With r²SCAN, we obtain for zinc at the aluminum position (site 1 of 3) in ordered Ga₀.₄Al₀.₆P (space group Cm, No. 8) (16.7% Zn) (remark: doubtful: the k-mesh, or the interpolation on it, may be too coarse) a length of lattice vector a of 12.79 Å, a unit-cell parameter b of 3.847 Å and a unit-cell edge length c of 9.463 Å.